Calculated properties

Calculations on La5B4N9 (space group Pbcm) with r2SCAN shifted to the HSE06 gap yield a n(0) of 2.50, a clamped-ion dielectric permittivity ε(∞) of 6.23, an index of refraction at 589 nm of 2.65, a long-wavelength birefringence of 0.045, a birefringence at a wavelength of 589 nm of 0.082 and a direct optical absorption onset E_onset at 1 μm⁻¹ of 2.67 eV.
With r2SCAN shifted to the HSE06 gap, we obtain for Li2HoIO6 (space group R-3) a n(0) of 1.81, a clamped-ion dielectric permittivity ε(∞) of 3.29, an index of refraction at 589 nm of 1.84, a long-wavelength birefringence of 0.021, a birefringence at a wavelength of 589 nm of 0.022 and a V-number of 48.
With r2SCAN+U shifted to the HSE06 gap, we obtain for BaNi2Sn2O7 (space group I4/mmm) a n(0) of 2.02, a clamped-ion dielectric permittivity ε(∞) of 4.07, an index of refraction at 589 nm of 2.06, a long-wavelength birefringence of 0.003, a birefringence at a wavelength of 589 nm of 0.007 and a V-number of 28.
Calculations on AlCm3S6 (space group Cmc21) with r2SCAN shifted to the HSE06 gap yield a n(0) of 2.45, a clamped-ion dielectric permittivity ε(∞) of 5.98, an index of refraction at 589 nm of 2.58, a long-wavelength birefringence of 0.053, a birefringence at a wavelength of 589 nm of 0.070 and a V-number of 14.
Calculations on Ge2IF3 (space group C2221) with r2SCAN+rVV10 shifted to the HSE06 gap yield a n(0) of 2.15, a clamped-ion dielectric permittivity ε(∞) of 4.63, an index of refraction at 589 nm of 2.26, a long-wavelength birefringence of 0.108, a birefringence at a wavelength of 589 nm of 0.148 and a V-number of 14.
Calculations on C17H17BrO5 (space group P21) with r2SCAN+rVV10 shifted to the HSE06 gap yield a n(0) of 1.73, a clamped-ion dielectric permittivity ε(∞) of 3.00, an index of refraction at 589 nm of 1.77, a long-wavelength birefringence of 0.255, a birefringence at a wavelength of 589 nm of 0.288 and a V-number of 27.
Calculations on Pb2IrF8 (space group C2/m) with r2SCAN shifted to the HSE06 gap yield a n(0) of 1.75, a clamped-ion dielectric permittivity ε(∞) of 3.06, an index of refraction at 589 nm of 1.71, a long-wavelength birefringence of 0.068, a birefringence at a wavelength of 589 nm of 0.094 and a direct optical absorption onset E_onset at 1 μm⁻¹ of 1.99 eV.
With r2SCAN+rVV10 shifted to the HSE06 gap, we obtain for Li2CaHfCl8 (space group P-1) a n(0) of 1.74, a clamped-ion dielectric permittivity ε(∞) of 3.04, an index of refraction at 589 nm of 1.77, a long-wavelength birefringence of 0.045, a birefringence at a wavelength of 589 nm of 0.051 and a V-number of 35.
With r2SCAN shifted to the HSE06 gap + spin-orbit coupling, we obtain for PbLuCuS3 (space group Cmcm) a n(0) of 2.96, a clamped-ion dielectric permittivity ε(∞) of 8.75, an index of refraction at 589 nm of 3.38, a long-wavelength birefringence of 0.135, a birefringence at a wavelength of 589 nm of 0.201 and a direct optical absorption onset E_onset at 1 μm⁻¹ of 2.38 eV.
Calculations on Na3SrB5O10 (space group P-1) with r2SCAN shifted to the HSE06 gap yield a n(0) of 1.55, a clamped-ion dielectric permittivity ε(∞) of 2.40, an index of refraction at 589 nm of 1.56, a long-wavelength birefringence of 0.043, a birefringence at a wavelength of 589 nm of 0.045 and a V-number of 72.
With r2SCAN+rVV10 shifted to the HSE06 gap, we obtain for As2OS2 (space group P-1) a n(0) of 2.66, a clamped-ion dielectric permittivity ε(∞) of 7.05, an index of refraction at 589 nm of 2.89, a long-wavelength birefringence of 0.266, a birefringence at a wavelength of 589 nm of 0.312 and a direct optical absorption onset E_onset at 1 μm⁻¹ of 2.47 eV.
Calculations on KRu(PO4)2 (space group P-1) with r2SCAN shifted to the HSE06 gap yield a n(0) of 2.10, a clamped-ion dielectric permittivity ε(∞) of 4.43, an index of refraction at 589 nm of 2.54, a long-wavelength birefringence of 0.171, a birefringence at a wavelength of 589 nm of 0.538 and a direct optical absorption onset E_onset at 1 μm⁻¹ of 2.18 eV.
Calculations on Sm3IrO7 (space group Pm) with r2SCAN shifted to the HSE06 gap yield a n(0) of 2.36, a clamped-ion dielectric permittivity ε(∞) of 5.55, an index of refraction at 589 nm of 2.43, a long-wavelength birefringence of 0.149, a birefringence at a wavelength of 589 nm of 0.238 and a direct optical absorption onset E_onset at 1 μm⁻¹ of 1.58 eV.
With r2SCAN shifted to the HSE06 gap + spin-orbit coupling, we obtain for Na4PbSi2S6 (space group C2) a n(0) of 2.28, a clamped-ion dielectric permittivity ε(∞) of 5.20, an index of refraction at 589 nm of 2.43, a long-wavelength birefringence of 0.099, a birefringence at a wavelength of 589 nm of 0.122 and a V-number of 10.
Calculations on Ca2AlF8 (space group C2/m) with r2SCAN shifted to the HSE06 gap yield a n(0) of 1.73, a clamped-ion dielectric permittivity ε(∞) of 3.01, an index of refraction at 589 nm of 2.50, a long-wavelength birefringence of 0.734, a birefringence at a wavelength of 589 nm of 1.987 and a direct optical absorption onset E_onset at 1 μm⁻¹ of 1.94 eV.
With r2SCAN shifted to the HSE06 gap, we obtain for Sr3CaRhO6 (space group R-3c) a n(0) of 2.34, a clamped-ion dielectric permittivity ε(∞) of 5.49, an index of refraction at 589 nm of 0.88, a long-wavelength birefringence of 0.294, a birefringence at a wavelength of 589 nm of 1.154 and a direct optical absorption onset E_onset at 1 μm⁻¹ of 1.55 eV.
Calculations on ZnGa2Cl6 (space group C2/c) with r2SCAN+rVV10 shifted to the HSE06 gap yield a n(0) of 1.82, a clamped-ion dielectric permittivity ε(∞) of 3.32, an index of refraction at 589 nm of 1.86, a long-wavelength birefringence of 0.046, a birefringence at a wavelength of 589 nm of 0.053 and a V-number of 28.
With r2SCAN shifted to the HSE06 gap, we obtain for BaAg2GeS4 (space group I-42m) a n(0) of 2.41, a clamped-ion dielectric permittivity ε(∞) of 5.79, an index of refraction at 589 nm of 2.56, a long-wavelength birefringence of 0.174, a birefringence at a wavelength of 589 nm of 0.214 and a direct optical absorption onset E_onset at 1 μm⁻¹ of 2.90 eV.
With r2SCAN+U shifted to the HSE06 gap, we obtain for NaMgMnCl6 (space group C2/c) a n(0) of 1.84, a clamped-ion dielectric permittivity ε(∞) of 3.38, an index of refraction at 589 nm of 1.89, a long-wavelength birefringence of 0.237, a birefringence at a wavelength of 589 nm of 0.415 and a direct optical absorption onset E_onset at 1 μm⁻¹ of 1.88 eV.
With r2SCAN shifted to the HSE06 gap, we obtain for HoTaO4 (space group C2/c) a n(0) of 2.04, a clamped-ion dielectric permittivity ε(∞) of 4.17, an index of refraction at 589 nm of 2.08, a long-wavelength birefringence of 0.091, a birefringence at a wavelength of 589 nm of 0.099 and a V-number of 44.
Calculations on CsFe2Se3 (space group Cmcm) with r2SCAN+rVV10 shifted to the HSE06 gap yield a n(0) of 2.53, a clamped-ion dielectric permittivity ε(∞) of 6.40, an index of refraction at 589 nm of 3.03, a long-wavelength birefringence of 0.370, a birefringence at a wavelength of 589 nm of 0.631 and a direct optical absorption onset E_onset at 1 μm⁻¹ of 2.27 eV.
When Y3Fe5O12 (Ia-3d) is measured, the refractive index is 2.22 (single crystal, at 1153 nm) and the electronic permittivity is 4.84 (garnet). Calculations on YIG (Y3Fe5O12) with r2SCAN+U shifted to the HSE06 gap yield a n(0) of 2.09, a clamped-ion dielectric permittivity ε(∞) of 4.37, an index of refraction at 589 nm of 2.16, a V-number of 20, a direct optical absorption onset E_onset at 1 μm⁻¹ of 3.88 eV and a theoretical E_onset − Eg of 0.65 eV.
Calculations on Rb2ZnPd2O6 (space group C2/m) with r2SCAN shifted to the HSE06 gap yield a n(0) of 2.29, a clamped-ion dielectric permittivity ε(∞) of 5.24, an index of refraction at 589 nm of 2.44, a long-wavelength birefringence of 0.343, a birefringence at a wavelength of 589 nm of 0.427 and a V-number of 10.
Calculations on LiCaMoF6 (space group P42nm) with r2SCAN+U shifted to the HSE06 gap yield a n(0) of 1.52, a clamped-ion dielectric permittivity ε(∞) of 2.31, an index of refraction at 589 nm of 1.53, a long-wavelength birefringence of 0.029, a birefringence at a wavelength of 589 nm of 0.031 and a V-number of 67.